DFT results

1. SiH2Cl2* scission to SiH2Cl* + Cl* on Si-terminated IrSi (011) (axis convention b < a < c) precovered by 19.1 Ir nm⁻², in-plane cell area 1.57 nm²: r2SCAN+rVV10//rev-vdW-DF2 (remark: not checked against measurements; the surface itself rearranges; it may split as it lands; an adsorbed state may be short-lived) ΔE_r (each adsorbed species calculated separately) -1.34 eV